hexagonal Hf4AlC2Se(11-20) [#187], 8.3 Å film
functional: DFT (PBEsol)
work function: 3.43 eV

tetragonal YPdAs2(101) [#129], 11.1 Å film
functional: HSE06 hybrid DFT
density of states within about 0.2 eV of the Fermi level: 0.400 states/eV per atom

tetragonal VWRu(100) [#129], 7.6 Å film
functional: rev-vdW-DF2
work function: 4.26 eV

Cs2SnHgBr6 [R-3], (10-10) surface, 9.2 Å film
functional: DFT-LDA
remark: doubtful: the cells may differ in a second way, such as a distortion that only some of them made, so their differences needn't come from the stated change
calculated smallest direct gap: 2.299 eV

SnGe5Si2 [I-4]
functional: mBEEF
calculated widest gap near the Fermi level: 0.620 eV
calculated gap between filled and empty levels: 0.620 eV

tetragonal TiW2Mn(100) [#129], 8.6 Å film
functional: DFT (PBEsol)
surface energy: 3.13 J/m2

trigonal Zr5Ge3O [#162], Pb replacing Zr (PbZr) (8-fold site), 1 in 30
functional: DFT (PBEsol)
substitution energy: 3.65 eV

Ga3Al3PSb5 [Pmm2], neutral Al-on-Ga antisite (site 2 of 3), 24-atom cell, from the pure elements
functional: PET-OMat-S (machine-learned potential)
defect formation energy: -0.21 eV